Calculated properties

Bi2ZnSe4 (space group R3m, no. 160)
functional: r2SCAN+D3(BJ)
D_calc: 6.531 g/cc
average nearest-neighbor distance ⟨dNN⟩: 2.696 Å
a-axis length: 4.133 Å
lattice parameter c: 41.20 Å
mean radius of the first coordination shell around the bismuth site: 2.884 Å

Ga3Al3Ag8 (space group Pm, no. 6), Pm configuration, 67% heteroatomic pairs
functional: DFT (r2SCAN)
a-axis length: 5.071 Å
b: 2.944 Å
lattice parameter c: 15.85 Å
D_calc: 8.138 g/cc
average nearest-neighbor distance ⟨dNN⟩: 2.778 Å
conventional unit cell angle β: 96.04 degrees

Al2Pd (space group Fm-3m, no. 225), (110) biaxial strain, ε = -1%
functional: DFT-PBEsol
cell volume per atom: 16.9 A^3/atom

HP1-SiS2 (space group P21/c)
functional: PBEsol+D3(BJ)
calculated bandgap: 3.12 eV